Computed values

Calculations on a lone Ti adatom on biaxially stretched single-layer WSe₂ (3% tensile strain) with r²SCAN+rVV10 yield a nearest-neighbour distance to Se at the saddle point for the most facile hop of 2.57 Å, a saddle-point height over the outermost atom of the clean surface, lowest-energy hopping path of 1.92 Å, a Bader charge in the transition state (TS) of the easiest hop of 0.69 e and a magnitude of the adatom's Hirshfeld magnetic moment (spin only) at the easiest hop's transition state of 2.88 μ_B.